Calculated properties

At the r2SCAN meta-GGA level, Ga-for-Ge/Si substitution at the NiSi₀.₅Ge₀.₅(010)/Si₀.₅Ge₀.₅(001) heterointerface (0.81×10¹⁴ per cm²) (remark: an idealized interface; this method failed its lab check) shows a segregation energy from bulk Si₀.₅Ge₀.₅ of -0.79 eV and a segregation energy from bulk NiSi₀.₅Ge₀.₅ of 0.00 eV.
According to r2SCAN meta-GGA, P in place of Sb at the interface of InAs on GaSb(001) (0.66×10¹⁴ per cm²) has a segregation energy from bulk GaSb of -0.12 eV and a shift of the VBO and CBO (InAs − GaSb) of 0.01 eV.
According to r2SCAN meta-GGA, substitutional Mg on the Ga or In site at the In₀.₂₅Ga₀.₇₅N/GaN(0001) heterointerface (2.85×10¹⁴ per cm²) has a segregation energy from bulk GaN of -0.10 eV, a segregation energy from bulk In₀.₂₅Ga₀.₇₅N of 0.02 eV and a partition energy E_part (in In₀.₂₅Ga₀.₇₅N − in GaN) of -0.12 eV.
According to HSE06 hybrid DFT, germanium incorporated on aluminum, gallium or indium sites at the interface between In₀.₅Al₀.₅As and the In₀.₅Ga₀.₅As(001) substrate (1.44×10¹⁴ per cm²) has a segregation energy from bulk In₀.₅Ga₀.₅As of 0.01 eV, a segregation energy from bulk In₀.₅Al₀.₅As of -0.08 eV and a partition energy E_part (in In₀.₅Al₀.₅As − in In₀.₅Ga₀.₅As) of 0.08 eV.
At the r2SCAN meta-GGA level, the GaP/Si(001) heterojunction with As replacing an interfacial Si atom (0.84×10¹⁴ per cm²) shows an E(impurity at interface) − E(impurity in bulk Si) of -0.14 eV.
According to r2SCAN meta-GGA, Se in place of As or P at the interface of In0.5Al0.5As on InP(001) (1.43×10¹⁴ per cm²) has a segregation energy from bulk InP of 0.00 eV, a segregation energy from bulk In₀.₅Al₀.₅As of -0.11 eV and a partition energy E_part (in In₀.₅Al₀.₅As − in InP) of 0.12 eV.
According to HSE06 hybrid DFT, F as an interstitial at the interface of Y3Si5(0001) on Si(111) (1.3×10¹⁴ per cm²) (remark: an idealized interface; the same calculation in r2SCAN failed its lab check) has an E(impurity at interface) − E(impurity in bulk Si) of -3.44 eV, a segregation energy from bulk Y₃Si₅ of -1.10 eV, a partition energy ΔE_part (Y₃Si₅ − Si) of -2.34 eV and a ΔSBH for electrons (doped − undoped) of -0.01 eV.
According to HSE06 hybrid DFT, H as an interstitial at the interface of Si on Si0.75Ge0.25(001) (1.66×10¹⁴ per cm²) (remark: the alloy is an ordered stand-in) has a segregation energy from bulk Si₀.₇₅Ge₀.₂₅ of -0.04 eV, an E(impurity at interface) − E(impurity in bulk Si) of 0.00 eV and a partitioning energy (bulk Si minus bulk Si₀.₇₅Ge₀.₂₅) of -0.04 eV.
According to r2SCAN meta-GGA, substitutional Bi on Ge or Si sites at the Si₀.₅Ge₀.₅/Si(110) interface (1.19×10¹⁴ per cm²) (remark: the alloy is an ordered stand-in) has an E(impurity at interface) − E(impurity in bulk Si) of 0.01 eV, a segregation energy from bulk Si₀.₅Ge₀.₅ of -0.02 eV and a partition energy ΔE_part (Si₀.₅Ge₀.₅ − Si) of 0.03 eV.
At the r2SCAN meta-GGA level, P in place of Ge at the interface of PtGe2(100) on Ge(001) (0.78×10¹⁴ per cm²) (remark: the contact is strongly strained; the reference site may not be converged; an idealized interface; this method failed its lab check) shows an E(impurity at interface) − E(impurity in bulk Ge) of -0.94 eV and a segregation energy from bulk PtGe₂ of -0.24 eV.
At the r2SCAN meta-GGA level, La_Ti at the C49-TiSi₂(021)/Si(110) interface (0.6×10¹⁴ per cm²) (remark: the contact is strongly strained; an idealized interface; this method failed its lab check) shows a segregation energy from bulk C49-TiSi₂ of -3.28 eV.
At the HSE06 hybrid DFT level, Mg in place of Ge or Si at the interface of Ge on Si(111) (1.95×10¹⁴ per cm²) shows an E(impurity at interface) − E(impurity in bulk Si) of -0.96 eV, an E(impurity at interface) − E(impurity in bulk Ge) of 0.07 eV and a transfer energy from bulk Si to bulk Ge of -1.03 eV.
According to r2SCAN meta-GGA, NiSi(100)/Si(111), H interstitial at the interface (0.65×10¹⁴ per cm²) (remark: the contact is strongly strained; an idealized interface; this method failed its lab check) has an E(impurity at interface) − E(impurity in bulk Si) of -1.28 eV and a segregation energy from bulk NiSi of -0.54 eV.
At the HSE06 hybrid DFT level, N substituting for Si at the Er₃Si₅(112̄1)/Si(001) interface (1.69×10¹⁴ per cm²) (remark: another sort of site lies lower; the reference site may not be converged; a lone dopant may differ; an idealized interface; the same calculation in r2SCAN failed its lab check) shows an E(impurity at interface) − E(impurity in bulk Si) of -2.49 eV, a segregation energy from bulk Er₃Si₅ of -0.81 eV and a partition energy ΔE_part (Er₃Si₅ − Si) of -1.68 eV.
At the r2SCAN meta-GGA level, substitutional Zn on the Al or In site at the In₀.₅Al₀.₅As/InP(001) heterointerface (1.43×10¹⁴ per cm²) shows a segregation energy from bulk InP of -0.08 eV, a segregation energy from bulk In₀.₅Al₀.₅As of -0.01 eV and a partition energy E_part (in In₀.₅Al₀.₅As − in InP) of -0.07 eV.
At the HSE06 hybrid DFT level, substitutional Al on the Ga or In site at the In₀.₅Ga₀.₅As/InP(001) heterointerface (1.43×10¹⁴ per cm²) shows a segregation energy from bulk InP of -0.02 eV, a segregation energy from bulk In₀.₅Ga₀.₅As of -0.16 eV, a partition energy E_part (in In₀.₅Ga₀.₅As − in InP) of 0.13 eV and a shift of the VBO and CBO (In₀.₅Ga₀.₅As − InP) of 0.01 eV.
According to HSE06 hybrid DFT, Ti in place of W at the interface of WSi2(110) on Si(001) (1.12×10¹⁴ per cm²) (remark: another sort of site lies lower; an idealized interface; the same calculation in r2SCAN failed its lab check) has a segregation energy from bulk WSi₂ of -0.25 eV and a ΔSBH for electrons (doped − undoped) of -0.04 eV.
According to HSE06 hybrid DFT, TiN(001)/In₀.₅Ga₀.₅As(001) interface with W substituted for Ti (1.44×10¹⁴ per cm²) (remark: the contact is strongly strained; an idealized interface; the same calculation in r2SCAN failed its lab check on Si and Ge) has a segregation energy from bulk TiN of -0.47 eV.
At the r2SCAN meta-GGA level, In in place of Ge or Si at the interface of Si0.5Ge0.5 on Ge(001) (0.78×10¹⁴ per cm²) (remark: the alloy is an ordered stand-in) shows an E(impurity at interface) − E(impurity in bulk Ge) of 0.03 eV and a segregation energy from bulk Si₀.₅Ge₀.₅ of -0.15 eV.
According to HSE06 hybrid DFT, substitutional Ge on the Ga or In site at the In₀.₂₅Ga₀.₇₅As/GaAs(001) heterointerface (1.56×10¹⁴ per cm²) has a segregation energy from bulk GaAs of -0.04 eV, a segregation energy from bulk In₀.₂₅Ga₀.₇₅As of 0.03 eV and a partition energy E_part (in In₀.₂₅Ga₀.₇₅As − in GaAs) of -0.06 eV.
According to HSE06 hybrid DFT, the GaAs/Ge(001) heterojunction with Al replacing an interfacial Ge atom (1.55×10¹⁴ per cm²) has an E(impurity at interface) − E(impurity in bulk Ge) of -0.72 eV.
According to r2SCAN meta-GGA, S substituting for Si at the Ti₅Si₃(101̄1)/Si(001) interface (1.69×10¹⁴ per cm²) (remark: another sort of site lies lower; the contact is strongly strained; a lone dopant may differ; an idealized interface; this method failed its lab check) has a segregation energy from bulk Ti₅Si₃ of -0.22 eV.
According to HSE06 hybrid DFT, As in place of Si at the interface of Mo(110) on 4H-SiC(0001) (1.22×10¹⁴ per cm²) (remark: the reference site may not be converged; a lone dopant may differ; an idealized interface; the same calculation in r2SCAN failed its lab check on Si and Ge) has a dopant segregation energy, 4H-SiC bulk to interface of -2.31 eV.
According to r2SCAN meta-GGA, the Al₀.₅Ga₀.₅As/GaAs(001) heterojunction with an interfacial Cu interstitial (0.78×10¹⁴ per cm²) has a segregation energy from bulk GaAs of -0.19 eV and a segregation energy from bulk Al₀.₅Ga₀.₅As of 0.01 eV.
According to r2SCAN meta-GGA, Sb incorporated on the P sublattice at the In₀.₅Al₀.₅P-on-In₀.₅Ga₀.₅P(001) interface (1.55×10¹⁴ per cm²) has a segregation energy from bulk In₀.₅Ga₀.₅P of 0.00 eV, a segregation energy from bulk In₀.₅Al₀.₅P of -0.19 eV, a partition energy E_part (in In₀.₅Al₀.₅P − in In₀.₅Ga₀.₅P) of 0.19 eV and a shift of the VBO and CBO (In₀.₅Al₀.₅P − In₀.₅Ga₀.₅P) of 0.00 eV.
At the r2SCAN meta-GGA level, S substituting for Si at the TiSi(101)/Si(001) interface (1.69×10¹⁴ per cm²) (remark: a nearly equal site gives another shift; a lone dopant may differ; an idealized interface; this method failed its lab check) shows an E(impurity at interface) − E(impurity in bulk Si) of -1.92 eV, a segregation energy from bulk TiSi of -0.38 eV, a partition energy ΔE_part (TiSi − Si) of -1.54 eV and a ΔSBH for electrons (doped − undoped) of 0.00 eV.
According to r2SCAN meta-GGA, antimony replacing silicon at the interface of TiC(111) with 4H-SiC(0001̄) (0.76×10¹⁴ per cm²) (remark: a nearly equal site gives another shift; an idealized interface; this method failed its lab check on Si and Ge) has a dopant segregation energy, 4H-SiC bulk to interface of -0.23 eV.
According to HSE06 hybrid DFT, Ge substituting for Si at the WSi₂(110)/Si(111) interface (1.95×10¹⁴ per cm²) (remark: the contact is strongly strained; an idealized interface; the same calculation in r2SCAN failed its lab check) has an E(impurity at interface) − E(impurity in bulk Si) of -0.04 eV, a segregation energy from bulk WSi₂ of -0.87 eV and a partition energy ΔE_part (WSi₂ − Si) of 0.83 eV.
At the r2SCAN meta-GGA level, N_Si at the graded SiO₂/Si(001) interface (0.84×10¹⁴ per cm²) (remark: another sort of site lies lower; a nearly equal site gives another shift; an idealized interface; this method failed its lab check) shows an E(impurity at interface) − E(impurity in bulk Si) of -1.29 eV and a dopant-induced potential step at the SiO₂/Si interface (positive when SiO₂ bands rise relative to Si) of -0.07 eV.
At the r2SCAN meta-GGA level, As_Si at the graded SiO₂/Si(110) interface (1.59×10¹⁴ per cm²) (remark: another sort of site lies lower; a nearly equal site gives another shift; an idealized interface; this method failed its lab check) shows an E(impurity at interface) − E(impurity in bulk Si) of 0.02 eV.
According to r2SCAN meta-GGA, Ni substituting for Co at the sevenfold-coordinated CoSi₂(001)/Si(001) interface (0.84×10¹⁴ per cm²) (remark: the contact is strongly strained; an idealized interface; this method failed its lab check) has a segregation energy from bulk CoSi₂ of -0.10 eV.
According to r2SCAN meta-GGA, B substituting for Si at the type-A NiSi₂(111)/Si(111) interface (0.49×10¹⁴ per cm²) (remark: an idealized interface; this method failed its lab check) has an E(impurity at interface) − E(impurity in bulk Si) of -0.23 eV and a segregation energy from bulk NiSi₂ of -0.91 eV.